Calculated properties

ε-TiH2 [I4/mmm]
functional: DFT (r2SCAN)
ΔEf: -0.5 eV per atom
expt.: formation enthalpy -144.3 kJ/mol (298.15 K)

PbV2O6 [C2/m]
functional: r2SCAN+rVV10
average volume per atom: 14 Å³ per atom

orthorhombic ErSeI [Pmmn, orthorhombic]
functional: vdW-DF-cx
remark: 4f moments left out
net magnetization: 0.0 μ_B/atom

cubic KLi3Ta4O12 [Im-3, cubic]
functional: r2SCAN+rVV10
net magnetization: 0.0 μ_B/atom

hexagonal KAu2Zn3 [P6/mmm, hexagonal]
functional: DFT (PBEsol)
e-ph-limited resistivity at 300 K, minimised over current direction: 6.50 uOhm cm
ratio of the resistivity along the least conductive direction to that along the most conductive: 4.84
resistivity due to phonon scattering at 77 K, calculated with Ziman's formula: 3.05 uOhm cm
temperature coefficient of resistivity (TCR) due to electron-phonon scattering at 300 K: 0.34 % per K
τ_Drude(300 K): 10.5 fs
PBEsol plasma energy: 5.82 eV

RhIn7 [P21/c], no spin
functional: DFT (r2SCAN)
average volume per atom: 24 Å³ per atom

orthorhombic Rb2ZnO2 [Cmcm, orthorhombic], gap: HSE06, wavelength: 589, thickness: 500
functional: r2SCAN with independent particles and HSE06's gap, where absorption reaches 1 per μm
photon energy at which the absorption coefficient reaches 1 μm⁻¹: 2.36 eV

rhombohedral Bi2Te3
functional: r2SCAN+rVV10
net magnetization: 0.0 μ_B/atom

cubic Bi12ThO20 [I23, cubic]
functional: DFT (r2SCAN)
net magnetization: 0.0 μ_B/atom

tetragonal Ac2O2Te [I4/mmm, tetragonal]
functional: hybrid DFT (HSE06)
calculated minimum direct energy gap: 3.07 eV

monoclinic Cs3H(SH)2 [C2/m, monoclinic]
functional: evGW0
calculated band gap Eg: 5.6 eV

Cr3O5 [C2/c]
functional: r2SCAN+U
ρ_calc: 4.96 g cm⁻³
energy relative to the most stable decomposition products: 11 meV per atom
total density of states (TDOS) at EF: 0.14 per eV per atom